Simulation summary

Within r2SCAN ΔSCF on r2SCAN+rVV10 geometries, a surface O atom (bonded to 2 Al, and to Mg of the adsorbate; level with the adsorbate-free surface's top heavy atom) beside the adsorbed product of the step O-H* + MgCp2 → O-Mg(C5H5)* + CpH on hydroxylated α-Al2O3(0001), with 15.3 bridging OH per nm² (coverage 0.73 per nm²) (remark: its lab check passed, but had no case like this; the product may have lower forms) is found to have a binding energy E_b of the oxygen 1s level with respect to the vacuum level of the surface without adsorbates (calibrated to one measured line) of 533.03 eV, an O 1s chemical shift referenced to the substrate's own O 1s line of -1.21 eV, an initial-state contribution to the O 1s core-level shift relative to the substrate peak of -1.54 eV and a screening component of the substrate-referenced oxygen 1s binding-energy shift of 0.33 eV.

Within HSE06 ΔSCF on r2SCAN+rVV10 geometries, a surface O atom (bonded to Si, and to Hf of the adsorbate; 0.3 Å below the adsorbate-free surface's top heavy atom) beside the adsorbed product of the step O-HfCl3* + H2O2 → O-HfCl2(OOH)* + HCl (earlier: HfCl4 binds at O-H and loses Cl as HCl) on (101)-oriented α-cristobalite SiO2 with a single-silanol surface concentration of 4.9 × 10¹⁴ cm⁻² (adsorbate coverage of 0.61 per nm²) (remark: its lab check passed, but had no case like this; the product may have lower forms) is found to have a binding energy E_b of the oxygen 1s level with respect to the vacuum level of the surface without adsorbates (calibrated to one measured line) of 537.30 eV and an O 1s chemical shift referenced to the substrate's own O 1s line of -0.65 eV.